Calculated properties

adsorbate-free Ir(111), surface Ir atom (bonded to 9 Ir, and to Pt of the adsorbate; level with the adsorbate-free surface's top heavy atom; one of 3 alike) beside the adsorbed product of the step Pt(MeCp)Me3 → Pt(MeCp)Me2* + Me*, surface concentration Γ = 0.98 nm⁻² by r2SCAN+rVV10 (remark: the product may have lower forms) → smallest bond length d(Ir–Ir) 2.64 angstrom, upper end of the Ir–Ir bond-length range 2.76 angstrom, Ir–Pt bond length to the adsorbate 2.63 angstrom